First-principles data

| compound | symmetry | theory | mean atomic volume [Å^3/atom] |
|---|---|---|---|
| tetragonal BaPd2Si2 | I4/mmm, no. 139 | r²SCAN | 21.7 |
| monoclinic Sr3Ga2TiO8 | P2_1, no. 4 | r²SCAN | 12.8 |
| orthorhombic LaTiVO6 | Pna2_1, no. 33 | r²SCAN | 12.0 |
| Cd2SiO4 | I-42m | HSE06 | 15.4 |
| orthorhombic ErCuP2 | Pnma, no. 62 | r²SCAN | 16.6 |
| hexagonal ordered Ba0.5Ca0.5Ge2 | P6/mmm, no. 191 | GGA-PBEsol | 24.8 |
| rhombohedral Li4CaP2 | R-3m, no. 166 | HSE06 | 16.4 |
| CsZrO(BO3) | P-62m | r²SCAN | 15.0 |